| compound | case | theory | remark | result |
|---|---|---|---|---|
| amorphous indium gallium zinc oxide with an atomic ratio of In:Ga:Zn = 4:2:3 | Zn atom (bonded to 3 O and 1 H; to 4 O without the defect; 1.78 Å from the defect) at an O vacancy holding one H (charge -1; as H on metal; the missing O was bonded to 2 In and 2 Zn; nearest metals Zn at 1.8 Å, Zn at 1.9 Å, In at 2.1 Å, In at 2.5 Å and Zn at 3.6 Å) | r²SCAN | such values missed their lab check; a learned potential made the glass; it may ionize in a larger cell; metals trap two of the electrons, and in HSE06 such forms are almost never as stable as charge +1 | ⁶⁷Zn NQCC (C_Q) 21.6 MHz; η (EFG) 0.80 |
| amorphous GaZnO_x (Ga/Zn = 1/5) | Zn atom (bonded to 4 O; 3.85 Å from the defect) at an O vacancy holding one H (charge +1; as H on metal; the missing O was bonded to 4 Zn; nearest metals Zn at 1.7 Å, Zn at 2.1 Å, Zn at 2.7 Å, Zn at 2.7 Å and Ga at 3.2 Å) | r²SCAN | such values missed their lab check; a learned potential made the glass; the sign means little, as η is near 1 | ⁶⁷Zn NQCC (C_Q) -13.5 MHz; η (EFG) 0.98 |
| amorphous In-Ga-Zn oxide (In:Ga:Zn = 1:3:2) | Zn atom (bonded to 3 O and 1 H; to 3 O without the defect; 1.69 Å from the defect) at an O vacancy holding one H (charge +1; as H on metal; the missing O was bonded to 1 In, 1 Ga and 1 Zn; nearest metals Zn at 1.7 Å, Ga at 2.0 Å, In at 2.6 Å, Ga at 3.1 Å and Ga at 3.2 Å) | HSE06 on r²SCAN geometries | such values missed their lab check; a learned potential made the glass | ⁶⁷Zn NQCC (C_Q) 24.1 MHz |
| amorphous InGaZnO4 (cooled at 3 K/ps) | Zn atom (bonded to 4 O; 3.06 Å from the defect) at interstitial H (charge -1; as a hydroxyl; nearest metals Ga at 2.4 Å, Zn at 2.6 Å, Ga at 2.6 Å, In at 2.7 Å and In at 2.9 Å) | LAK on r²SCAN geometries | such values missed their lab check; a learned potential made the glass; metals trap two of the electrons, and in HSE06 such forms are almost never as stable as charge +1; includes a lasting rearrangement of the glass | ⁶⁷Zn NQCC (C_Q) 17.2 MHz |